Simulation summary

According to harmonic transition-state theory on rev-vdW-DF2, the reaction IrCl(CO)3* → IrCl(CO)2* + CO* on Ir(111) precovered with 3.9 C2H5 per nm² (1.03 nm² cell) (remark: this method missed its lab check on clean surfaces' barriers; the layer rearranges into a higher form than its reference, and a lower one may exist; an adsorbed state may be short-lived; it may split as it lands; may be too fast, as any rise to the separated fragments isn't counted) has a 200 °C forward rate constant, log10(k/s⁻¹) of 9.3, a 300 °C forward rate constant, log10(k/s⁻¹) of 9.8 and a 400 °C forward rate constant, log10(k/s⁻¹) of 10.2.

At the harmonic transition-state theory on RPBE//rev-vdW-DF2 level, the surface reaction AlCl(a) → Al(a) + Cl(a) over Al/Rh-terminated RhAl(110) precovered by O at 8.9 per nm² (surface cell area 1.01 nm²) (remark: the surface itself rearranges; the layer rearranges into a higher form than its reference, and a lower one may exist; the saddle has no imaginary mode on a rigid slab; may include a further rebuilding of the surface) shows a 200 °C forward rate constant, log10(k/s⁻¹) of -6.0, a 300 °C forward rate constant, log10(k/s⁻¹) of -2.8 and a 400 °C forward rate constant, log10(k/s⁻¹) of -0.6.

At the harmonic transition-state theory on RPBE//rev-vdW-DF2 level, the SiH$_3$N(CH$_3$)$_2$* → N(CH$_3$)$_2$* + SiH$_3$* step on Si-terminated C54 TiSi$_2$(111) at a C$_6$H$_6$ pre-coverage of 1.7 nm⁻² (surface cell area 1.82 nm²) (remark: the barrier may be too high, as the path starts above the reactants' lowest state; may be too fast, as any rise to the separated fragments isn't counted) shows a 200 °C forward rate constant, log10(k/s⁻¹) of 8.9, a 300 °C forward rate constant, log10(k/s⁻¹) of 9.6 and a 400 °C forward rate constant, log10(k/s⁻¹) of 10.0.

At the harmonic transition-state theory on optB88-vdW//rev-vdW-DF2 level, the reaction Al(CH3CH(CH2)CH3)2I* → Al(CH3CH(CH2)CH3)I* + CH3CH(CH2)CH3* on Al/Cu-terminated θ-CuAl2(101) (remark: the same calculation in rev-vdW-DF2 missed its lab check on barriers) shows a 200 °C forward rate constant, log10(k/s⁻¹) of 9.9, a 300 °C forward rate constant, log10(k/s⁻¹) of 10.3, a 400 °C forward rate constant, log10(k/s⁻¹) of 10.6, a lg(k$_{rev}$/s⁻¹) at 300 °C, site-normalised, unit coverages of 8.0 and a log10 of the probability of reaction per surface impingement from the gas at 300 °C of 0.0.

At the harmonic transition-state theory on RPBE//rev-vdW-DF2 level, CH$_3$CH(CH$_3$)OH* → CH$_3$CH(CH$_2$)OH* + H* on Rh(111) at a MeCp precoverage of 1.9 nm⁻² (surface cell area 1.57 nm²) (remark: may be too fast, as any rise to the separated fragments isn't counted; the reactant is unbound in this method, so this means little) shows a 200 °C forward rate constant, log10(k/s⁻¹) of 0.6, a 300 °C forward rate constant, log10(k/s⁻¹) of 2.7 and a 400 °C forward rate constant, log10(k/s⁻¹) of 4.1.

At the harmonic transition-state theory on r2SCAN+rVV10//rev-vdW-DF2 level, the reaction Al(CH3)2Cl* → Al(CH3)Cl* + CH3* on Al-terminated γ-TiAl(110) precovered with 7.3 Br per nm² (surface cell area 1.37 nm²) (remark: the same calculation in rev-vdW-DF2 missed its lab check on clean surfaces' barriers; the surface itself rearranges; the layer has a lower arrangement that the search missed; the barrier may be too high, as the path starts above the reactants' lowest state; may include a further rebuilding of the surface; the slab's lower magnetic state isn't used; may be too fast, as any rise to the separated fragments isn't counted) shows a 200 °C forward rate constant, log10(k/s⁻¹) of 3.2, a 300 °C forward rate constant, log10(k/s⁻¹) of 4.6 and a 400 °C forward rate constant, log10(k/s⁻¹) of 5.6.

At the harmonic transition-state theory on RPBE//rev-vdW-DF2 level, F loss from MoF$_6$* to give MoF$_5$* and F* on the Si-terminated (110) facet of Mo$_3$Si already carrying 8.9 Si adatoms per nm² (surface cell area 1.35 nm²) (remark: may be too fast, as any rise to the separated fragments isn't counted; further bonds break past the saddle) shows a 200 °C forward rate constant, log10(k/s⁻¹) of 8.0, a 300 °C forward rate constant, log10(k/s⁻¹) of 8.7, a 400 °C forward rate constant, log10(k/s⁻¹) of 9.2 and a log10 of the probability of reaction per surface impingement from the gas at 300 °C of 0.0.

At the harmonic transition-state theory on RPBE//rev-vdW-DF2 level, *CHCHCHCHCH → *CHCHCHCHC + *H on Mo$_5$Si$_3$(110) (Si-terminated) shows a 200 °C forward rate constant, log10(k/s⁻¹) of 5.4, a 300 °C forward rate constant, log10(k/s⁻¹) of 6.8, a 400 °C forward rate constant, log10(k/s⁻¹) of 7.8 and a lg(k$_{rev}$/s⁻¹) at 300 °C, site-normalised, unit coverages of 4.6.

According to harmonic transition-state theory on RPBE//rev-vdW-DF2, the step MoO$_2$Cl$_2$* + Si* → MoO$_2$Cl* + SiCl* on Mo(321) with a preadsorbed Si coverage of 5.4 nm⁻² (surface cell area 1.11 nm²) (remark: it may split as it lands; the barrier may be too low, as DFT didn't follow the whole path; may be too fast, as any rise to the separated fragments isn't counted) has a common logarithm of the rate constant of the forward reaction in s⁻¹ per site, at 200 °C and unit coverages of 3.5, a common logarithm of the rate constant of the forward reaction in s⁻¹ per site, at 300 °C and unit coverages of 5.1 and a common logarithm of the rate constant of the forward reaction in s⁻¹ per site, at 400 °C and unit coverages of 6.2.

According to harmonic transition-state theory on rev-vdW-DF2, the elementary step CH$_2$C(O)CHC(CH)O* → CH$_2$CCHC(CH)O* + O* at the Al/Ru-terminated (110) surface of RuAl (remark: this method missed its lab check on barriers) has a 200 °C forward rate constant, log10(k/s⁻¹) of 4.6, a 300 °C forward rate constant, log10(k/s⁻¹) of 6.1, a 400 °C forward rate constant, log10(k/s⁻¹) of 7.1 and a lg(k$_{rev}$/s⁻¹) at 300 °C, site-normalised, unit coverages of 2.3.

According to harmonic transition-state theory on RPBE//rev-vdW-DF2, the reaction Mo(PF3)6* → Mo(PF3)5* + PF3* on Si-terminated tetragonal MoSi2(112) precovered with 3.6 CH3 per nm² (1.65 nm² cell) (remark: the barrier may be too high, as the path starts above the reactants' lowest state; only an estimate, as no saddle converged; may be too fast, as any rise to the separated fragments isn't counted; the reactant is unbound in this method, so this means little) has a 200 °C forward rate constant, log10(k/s⁻¹) of -7.8, a 300 °C forward rate constant, log10(k/s⁻¹) of -4.0 and a 400 °C forward rate constant, log10(k/s⁻¹) of -1.4.

According to harmonic transition-state theory on rev-vdW-DF2, AlH2Cp(ads) → AlH$_2$(ads) + C5H5(ads) on Al/Ir-terminated IrAl (110) (remark: this method missed its lab check on barriers; a bond is so stretched that an adsorbate may be little more than its pieces; an adsorbate's ring lies on the surface, and has nearly left its metal; the barrier may be far too high, as the path may not begin at the reactant's lowest pose) has a 200 °C forward rate constant, log10(k/s⁻¹) of -4.5, a 300 °C forward rate constant, log10(k/s⁻¹) of -1.5 and a 400 °C forward rate constant, log10(k/s⁻¹) of 0.6.

At the harmonic transition-state theory on rev-vdW-DF2 level, SiH$_3$CH$_3$* → CH$_3$* + SiH$_3$* on the Si-terminated HfSi(210) surface (b < c < a) (remark: this method missed its lab check on barriers) shows a 200 °C forward rate constant, log10(k/s⁻¹) of 1.0, a 300 °C forward rate constant, log10(k/s⁻¹) of 3.0, a 400 °C forward rate constant, log10(k/s⁻¹) of 4.4, a lg(k$_{rev}$/s⁻¹) at 300 °C, site-normalised, unit coverages of 7.7 and a log10 of the probability of reaction per surface impingement from the gas at 300 °C of -2.9.

According to harmonic transition-state theory on RPBE//rev-vdW-DF2, the AlH(CH$_3$)$_2$* → AlH(CH$_3$)* + CH$_3$* step on Al-terminated Al$_3$Ti(110) already holding 3.6 N(CH$_3$)$_2$* per nm² (surface cell area 1.4 nm²) (remark: the layer rearranges into a higher form than its reference, and a lower one may exist; an adsorbed state may be short-lived; it may split as it lands; the saddle has no imaginary mode on a rigid slab) has a 200 °C forward rate constant, log10(k/s⁻¹) of 11.3, a 300 °C forward rate constant, log10(k/s⁻¹) of 11.4 and a 400 °C forward rate constant, log10(k/s⁻¹) of 11.5.

At the harmonic transition-state theory on rev-vdW-DF2 level, dissociation of adsorbed Si$_2$H$_6$ into adsorbed SiH$_3$SiH$_2$ and an adsorbed H atom on Si-terminated MnP-type RhSi(011) (axes b < a < c) (remark: this method missed its lab check on barriers; further bonds break past the saddle) shows a 200 °C forward rate constant, log10(k/s⁻¹) of 13.0, a 300 °C forward rate constant, log10(k/s⁻¹) of 13.1 and a 400 °C forward rate constant, log10(k/s⁻¹) of 13.1.

At the harmonic transition-state theory on rev-vdW-DF2 level, the reaction AlCl3* → AlCl2* + Cl* on Al/Cu-terminated η2-CuAl(001) (axes b < c < a) (remark: this method missed its lab check on barriers) shows a 200 °C forward rate constant, log10(k/s⁻¹) of 7.0, a 300 °C forward rate constant, log10(k/s⁻¹) of 8.0, a 400 °C forward rate constant, log10(k/s⁻¹) of 8.7, a lg(k$_{rev}$/s⁻¹) at 300 °C, site-normalised, unit coverages of 9.0 and a log10 of the probability of reaction per surface impingement from the gas at 300 °C of 0.0.